DFT results

Within r2SCAN+D4+SOC, φ-AgIn$_{2}$ (-4.5% biaxial strain in the (110) plane) is found to have a DOS near E$_{F}$ (about ±0.2 eV) of 0.343 states/eV per atom and a mean in-plane stress (negative in compression) of -4.434 GPa.